First-principles data

ZrPt7 (space group Fm-3m), +3% uniaxial strain parallel to [111] | EAM (force field) | E(ε) − E(0): 3.948 meV atom⁻¹ | stress along the uniaxial loading direction (positive for tension): 2.530 GPa
Ta3WTi2C6 (space group P-3m1), +1% uniaxial strain along [11-20], other dimensions held | MACE-MPA-0 (machine-learned potential) | E(ε) − E(0): 1.839 meV atom⁻¹ | stress along the uniaxial loading direction (positive for tension): 5.436 GPa
AgSbGa2S5, 2D form, isotropic in-plane strain of +1% | PBEsol | E(ε) − E(0): 1.001 meV atom⁻¹ | mean in-plane 2D stress (positive = tensile): 1.422 N/m
ordered Sn0.45Ge0.15Si0.4 (space group C2), under uniaxial strain of +2% in the [001] direction, other dimensions fixed | PBEsol | E(ε) − E(0): 2.841 meV atom⁻¹ | stress along the uniaxial loading direction (positive for tension): 1.858 GPa
Hf4MoWPb2 (space group P4/mmm), (100) biaxial strain, ε = +2% | MACE-MPA-0 (machine-learned potential) | E(ε) − E(0): 6.699 meV atom⁻¹ | mean biaxial stress (tension positive): 2.463 GPa
IrRu7 (space group Fm-3m), +1.5% shear deformation between [110] and [001] | GFN1-xTB (tight binding) | E(ε) − E(0): 1.839 meV atom⁻¹ | shear stress σs: 2.852 GPa
ordered CdS0.6Te0.4 (space group Imm2), (010) biaxial strain, ε = -0.75% | PET-OMat-S (machine-learned potential) | E(ε) − E(0): 0.780 meV atom⁻¹ | mean biaxial stress (tension positive): -0.551 GPa
SrCuMnGe2 (space group I-4m2), +2% uniaxial strain parallel to [001] | HSEsol (remark: doubtful) | E(ε) − E(0): 2.355 meV atom⁻¹ | stress along the uniaxial loading direction (positive for tension): 1.863 GPa
SnGe2SSe5 (space group Cm), under biaxial strain of +2.4% in the (001) plane, other dimensions fixed | PET-OMat-S+D3(BJ) (machine-learned potential) | E(ε) − E(0): 11.64 meV atom⁻¹ | mean biaxial stress (tension positive): 3.195 GPa
SrZnO2 (space group R-3m), (10-10) biaxial strain, ε = -2% | MACE-MPA-0 (machine-learned potential) | E(ε) − E(0): 6.633 meV atom⁻¹ | mean biaxial stress (tension positive): -2.732 GPa
TiCo6Ge6 (space group P6/mmm), under uniaxial strain of -3% in the [11-20] direction, other dimensions fixed | MACE-MPA-0 (machine-learned potential) | E(ε) − E(0): 11.87 meV atom⁻¹ | stress along the uniaxial loading direction (positive for tension): -9.967 GPa
orthorhombic tridymite (SiO2) (space group C222_1), +1.8% shear deformation between [001] and [100] | PBEsol+D3 | E(ε) − E(0): 0.348 meV atom⁻¹ | shear stress σs: 0.458 GPa
SC16 GaAs (space group Pa-3), -4.5% uniaxial strain parallel to [111] | rSCAN | E(ε) − E(0): 17.33 meV atom⁻¹ | stress along the uniaxial loading direction (positive for tension): -5.826 GPa
LaPdSi2 (space group Cmcm), (001) biaxial strain, ε = +1.5% | HISS+SOC | E(ε) − E(0): 4.933 meV atom⁻¹ | mean biaxial stress (tension positive): 2.726 GPa
Au2ClF3 (space group C2), +5.4% shear deformation between [001] and [010] | r2SCAN+D3(BJ) | E(ε) − E(0): -0.840 meV atom⁻¹ | shear stress σs: 0.027 GPa
Mo3RuCN (space group Imm2), -0.5% uniaxial strain parallel to [100] | r2SCAN | E(ε) − E(0): 0.485 meV atom⁻¹ | stress along the uniaxial loading direction (positive for tension): -2.417 GPa
Pb3Cd2S5 (space group I4/mmm), (100) biaxial strain, ε = -1.5% | PET-OMat-S (machine-learned potential) | E(ε) − E(0): 3.558 meV atom⁻¹ | mean biaxial stress (tension positive): -1.543 GPa
D019 Ti3In (space group P63/mmc), +0.5% uniaxial strain along [1-100] | SevenNet-l3i5 (machine-learned potential) | E(ε) − E(0): 0.063 meV atom⁻¹ | stress along the uniaxial loading direction (positive for tension): 0.232 GPa
Bi6S2Te7 (space group C2/m), (100) biaxial strain, ε = -4.5% | rev-vdW-DF2 | E(ε) − E(0): 18.97 meV atom⁻¹ | mean biaxial stress (tension positive): -0.906 GPa
Y2Ir6B (space group Fm-3m), (001) biaxial strain, ε = -2% | PET-MAD-S 1.6 (machine-learned potential) | E(ε) − E(0): 16.03 meV atom⁻¹ | mean biaxial stress (tension positive): -8.691 GPa
LuAu2 (space group P6/mmm), +2.4% uniaxial strain parallel to [0001] | OFR2 (remark: doubtful) | E(ε) − E(0): 2.824 meV atom⁻¹
In4AlP4Sb (space group Imm2), (001) biaxial strain, ε = +3% | LDA | E(ε) − E(0): 12.06 meV atom⁻¹ | mean biaxial stress (tension positive): 2.438 GPa
ordered Ga0.2Al0.8As (space group I-4m2), -1% uniaxial strain parallel to [110] | PET-OMAD-S (machine-learned potential) | E(ε) − E(0): 0.436 meV atom⁻¹ | stress along the uniaxial loading direction (positive for tension): -0.620 GPa
Sc6Bi2SbTe3 (space group C2/m), -4.5% biaxial strain in the (001) plane, other dimensions held | PET-MAD-S 1.6 (machine-learned potential) | E(ε) − E(0): 48.80 meV atom⁻¹ | mean biaxial stress (tension positive): -7.318 GPa
CsRbPtH4 (space group I-4m2), -1% uniaxial strain parallel to [100] | optB88-vdW | E(ε) − E(0): 0.062 meV atom⁻¹ | stress along the uniaxial loading direction (positive for tension): -0.092 GPa
B3N2As (space group R32), -1.5% biaxial strain in the (0001) plane | GFN1-xTB (tight binding) (remark: doubtful: it relaxed to a cell whose proportions differ from the given one's by over 8%) | E(ε) − E(0): 7.194 meV atom⁻¹ | mean biaxial stress (tension positive): -6.569 GPa
Lu3CuO6 (space group P-1), +3% uniaxial strain along [010] | MACE-MPA-0 (machine-learned potential) | E(ε) − E(0): 9.125 meV atom⁻¹ | stress along the uniaxial loading direction (positive for tension): 7.936 GPa
C5H5ClIN (space group P21/m), -1.5% uniaxial strain along [001] | rVV10 | E(ε) − E(0): 0.160 meV atom⁻¹ | stress along the uniaxial loading direction (positive for tension): -0.249 GPa
BaSrNb4O12 (space group P2/m), (100) biaxial strain, ε = +1.2% | PET-OMat-S (machine-learned potential) | E(ε) − E(0): 1.990 meV atom⁻¹ | mean biaxial stress (tension positive): 1.858 GPa
Ag2GeS3 (space group Cmc2_1), -3.6% uniaxial strain parallel to [010] | SOGGA | E(ε) − E(0): 4.103 meV atom⁻¹ | stress along the uniaxial loading direction (positive for tension): -1.662 GPa
2H-ScCuO2 (space group P6_3/mmc), +3.6% shear deformation between [1-100] and [11-20] | PBEsol | E(ε) − E(0): 3.724 meV atom⁻¹ | shear stress σs: 2.632 GPa
C4H8N10O8 (space group P-1), +3% biaxial strain in the (001) plane, other dimensions held | r2SCAN+D3(BJ) | E(ε) − E(0): 2.529 meV atom⁻¹ | mean biaxial stress (tension positive): 1.293 GPa